Computed values

optB88-vdW//r2SCAN+rVV10 gives HfCl4 adsorbed on a full inhibitor layer of acetic acid (bound by AcOH + OH* → C2H3O2* + H2O; 5.6 per nm²), less one molecule per cell, on Cu$_2$O(100) with 5.6 bridging OH/nm² (model of native copper oxide) (simulation cell cross-section 1.43 nm²) (remark: not checked against measurements; includes a rearrangement of the surface) a non-dissociative adsorption energy (negative if bound) of -1.61 eV. rev-vdW-DF2 gives the reaction SiH* → H* + Si* on Si-terminated ZrSi2(021) (axes c < a < b) (remark: this method missed its lab check) an activation energy from the adsorbed reactant of 0.49 eV. RPBE//rev-vdW-DF2 predicts that dissociation of adsorbed cyclo[CH(SiI)CHCHCHCH] into cyclo[CH(Si)CHCHCHCH]* and I* on Ni/Si-terminated NiSi(111) (remark: the surface itself rearranges) has an activation energy from the adsorbed reactant of 0.31 eV. PBE0-D3(BJ)//ωB97X-D3(BJ) predicts that the reactant complex of the gas-phase ligand exchange IrCp(CO)2 + AlCl3 → IrCl(CO)2 + AlCpCl2 (singlet state) (remark: not checked against measurements) has a ΔH_298 with respect to the isolated reactants of -127.8 kJ/mol. DFT-PBEsol gives Sc at the Σ9 (114)[1-10] symmetric tilt grain boundary in bcc Mo (one solute atom per 0.84 nm²) (remark: only its sign in r2SCAN was checked against measurements) a solute-induced change in the work of separation per solute atom in the Rice-Wang model, lowest-energy site on either fracture surface (negative = embrittling) of -0.23 eV. ωB97M-V//ωB97X-D3(BJ) gives the gas-phase dissociation HfCl4(NH3)⁺ → HfCl4⁺ + NH3 (remark: not checked against measurements) a reaction energy for dissociation at 0 K of 2.35 eV. RPBE on r2SCAN+rVV10 geometries predicts that Fe adatom on free-standing N-doped monovacancy graphene, with the 3 atoms around the C vacancy replaced by N (remark: not checked against measurements; leaving the opening costs more) has a permeation barrier across the sheet, referenced to the landing site of 1.77 eV. r2SCAN+rVV10+SOC gives Si-for-S substitution in a freestanding 1T-phase HfS$_2$ monolayer (remark: a shallow level, mostly set by the cell's size; depends on the cell's size; one charge is never the lowest in HSE06 (negative U); such values missed their lab check) a charge-state transition level (2+/1+) referenced to the VBM of 0.99 eV, a charge-state transition level (2+/1+) under the CBM of 0.57 eV and a (+2/+1) transition level referenced to vacuum of -5.65 eV. transition-state theory on r2SCAN+rVV10 gives the reaction Si2H6(g) → SiH3* + SiH3* (dissociative adsorption) at the two atoms of one dimer (bare Si and bare Si) on otherwise H-covered Si(001)-2×1, with one Ga atom just under the site (2.36 nm² cell) (remark: this method missed its lab check on barriers) a log10 of the gas-surface reaction rate in s⁻¹ per free site at a reactant gas pressure of 1 Torr and 400 °C of 1.5, a log10 of the gas-surface reaction rate in s⁻¹ per free site at a reactant gas pressure of 1 Torr and 600 °C of 1.7, a log10 of the gas-surface reaction rate in s⁻¹ per free site at a reactant gas pressure of 1 Torr and 800 °C of 1.9, a log10 of the gas-surface reaction rate in s⁻¹ per free site at a reactant gas pressure of 1 Torr and 1000 °C of 2.0, a log10 of the rate coefficient in s⁻¹ for crossing the barrier out of the adsorbed state at 400 °C of 9.2 and a log10 of the rate coefficient in s⁻¹ for crossing the barrier out of the adsorbed state at 600 °C of 10.0. DFT (r2SCAN) predicts that copper in Fm$\bar{3}$m (pulled along [100] under a steady isostatic pressure of 4 GPa, otherwise free to deform, stress and strain zeroed after pressurization) (remark: past the first instability in r2SCAN) has a strain enthalpy at 25% tensile strain of 227.7 meV/atom, a strain enthalpy at 27.5% tensile strain of 271.0 meV/atom, a strain enthalpy at 30% tensile strain of 316.5 meV/atom, a strain enthalpy at 32.5% tensile strain of 363.3 meV/atom, a strain enthalpy at 35% tensile strain of 411.0 meV/atom and a strain enthalpy at 37.5% tensile strain of 458.9 meV/atom. optB88-vdW//r2SCAN+rVV10 gives the reaction [C4H10O3P]H* + HfCl4 → [C4H10O3P]HfCl3* + HCl at a full inhibitor layer of butylphosphonic acid (bound by BuPO3H2 + OH* → PC4H10O3* + H2O; 3.4 per nm²), less one molecule per cell, on amorphous TiO$_2$ surface bearing 4.1 OH groups per nm² (simulation cell cross-section 1.46 nm²) (remark: not checked against measurements; one patch of a glass that a learned potential made; the reference layer relaxed to a lower form; the separated products may be too high) a ΔE, separated reactants → separated products of -0.87 eV. ωB97M-V//r2SCAN+rVV10 gives the reaction RuO4 → RuO4* (with its Ru=O added across a bond of the surface's Si, which opens) on non-crystalline SiO$_2$ with an areal fluorine density of 4.1 atoms nm⁻² (simulation cell cross-section 1.45 nm²) (remark: not checked against measurements; its electronic state is in doubt; one patch of a glass that a learned potential made; the product is barely a minimum; the slab has a lower form) a reaction energy from the separated reactants to the adsorbed products of 0.69 eV. r2SCAN+rVV10 gives initially bare AlN(10-10), after adsorbing 4.3 HCl per nm² (0.93 nm² cell) a vacuum level offset between the modified and unmodified surfaces (modified minus unmodified), referenced to the bulk-like region of the slab of 1.67 eV. scalar-relativistic PBE0 predicts that an isolated pair of neutral Xe atoms (lowest electronic state found, head-on collision, by centre-of-mass energy) (remark: the same calculation in r2SCAN missed its lab check on noble gases' repulsion below 80 eV) has an internuclear separation at closest approach for E = 1000 eV of 0.756 Å and an internuclear separation at closest approach for E = 3000 eV of 0.539 Å. ωB97M-V//ωB97X-D3(BJ) (ωB97X-V for some structures) predicts that the exchange reaction WF$_6$(g) + AlI$_3$(g) → WF$_5$I(g) + AlFI$_2$(g) (remark: not checked against measurements; the saddle lies below the separated products; part of the path wasn't followed, so the barrier may be higher) has an enthalpy of the singlet transition state relative to the separated reactants at 298 K of 28.0 kJ/mol. LAK with a full core hole on r2SCAN geometries predicts that an O atom (of a hydroxyl; neighbours Zn at 2.01 Å (which has 4 O), In at 2.17 Å (5 O), Zn at 2.32 Å (5 O); H at 0.990 Å; 0.99 Å from the defect) at interstitial H (charge +1; as a hydroxyl; nearest metals Zn at 2.4 Å, Zn at 2.4 Å, In at 2.5 Å, Zn at 2.8 Å and In at 2.9 Å) in amorphous In-Ga-Zn-O (In:Ga:Zn = 5:1:6) (broadening of 1 eV, energy axis shifted so the ZnO peak matches experiment) (remark: not checked against measurements; a learned potential made the glass) has a maximum cross-section σ$_{max}$ of the 1st of 3 O K-edge absorption peaks of 1.06 Mb, a peak absorption cross section at the oxygen K edge (2nd peak out of 3) of 1.02 Mb and a peak absorption cross section σ$_{peak}$ at the oxygen K edge (3rd peak out of 3) of 0.42 Mb. rev-vdW-DF2 on r2SCAN+rVV10 geometries gives isolated indium atom on a free-standing hexagonal BN monolayer with a quadruple vacancy, formed by removing one N atom and the three atoms bonded to it (remark: the same calculation in r2SCAN+rVV10 missed its lab check) a maximum binding energy over all sites, relative to the free atom (positive = bound) of 4.87 eV and a lowest-energy-site energy with respect to an adatom on the pristine monolayer of -4.58 eV. DFT-PBEsol predicts that monoclinic (P21/c) ZrO$_2$ with Gd on 6.25% and Ce on 3.12% of cation sites and compensating vacancies on 1.56% of O sites (no applied stress, one SQS realization with cell contents Zr$_{29}$Gd$_2$CeO$_{63}$) (remark: not checked against measurements) has a pseudocubic short-axis length of 5.160 Å, a median of the three pseudocubic lattice parameters of 5.234 Å and a longest pseudocubic lattice parameter of 5.314 Å. r2SCAN ΔSCF on r2SCAN+rVV10 geometries gives an In atom (bonded to N and 2 C) of gaseous (bis(trimethylsilyl)amido)diethylindium (InEt2(hmds)) (isolated molecule) (remark: its lab check passed, but lacked some of these elements; its calibration, in a metal, may not carry over) an In 3d5/2 binding energy (referenced to the vacuum level, calibrated to one measured line) of 450.26 eV. ωB97M-V/SMD//B3LYP-D4 predicts that the third transition state in the aqueous cleavage of the Ga-O bond of GaF2(H2O)-OGa(OH)2(H2O) (a cluster model of Ga2O3) by HF2⁻ (3 further explicit waters, etchant at 1 mol/L, a path on which the metal first binds the new group; at this point: Ga-O breaks) has a WBI of the Ga–O bond to the leaving group of 0.08, a central Ga atomic charge (IAO) of 1.42 e and a net atomic charge of the leaving O from IAO population analysis of -0.87 e. HSE06 on r2SCAN geometries gives an O atom (bonded to 3 In at 2.05 to 2.19 Å) in glassy InGaZnO$_4$ (undefected host, quenched structure no. 4) (remark: such values missed their lab check; a learned potential made the glass) a ¹⁷O NMR quadrupolar coupling parameter C_Q of 5.38 MHz. r2SCAN+rVV10 gives the reaction La-O + H2O → La-OH + H-O of one molecule with one La-O bond in LaAlO$_3$ with an amorphous structure (for one 2.5 Å bond chosen for a low-energy transition state, attacked La bonded to 6 O, leaving O bonded to 1 Al and 3 La at 91°, 111° and 141° to that bond) (remark: barely checked against measurements; a learned potential made the glass; other bonds change too; probably about 0.2 eV too low, to judge by coupled cluster on molecules; the search is unsure in glasses with a metal; the attacked bond doesn't fully break) a TS energy (relative to the isolated molecule and bare glass) of -0.88 eV. transition-state theory on ωB97M(2)//PBE0-D3(BJ) gives the gas-phase reaction Rh(iPr-amd)(cod) + H2 → RhH(cod) + HiPr-amd (cod: 1,5-cyclooctadiene, iPr-amd: N,N'-diisopropylacetamidinato) (remark: not checked against measurements; the saddle lies below the separated products; oxidative addition wasn't searched) a log10 of the rate per molecule in s⁻¹ at a co-reactant partial pressure of 100 Pa and 200 °C of -5.8, a log10 of the rate per molecule in s⁻¹ at a co-reactant partial pressure of 100 Pa and 300 °C of -3.6 and a log10 of the rate per molecule in s⁻¹ at a co-reactant partial pressure of 100 Pa and 400 °C of -2.6. DFT-PBEsol gives Cu3Au-type TiPt$_3$ (r2SCAN-relaxed structure) a Fermi velocity averaged over the Fermi surface of 4.56 ×10⁵ m/s.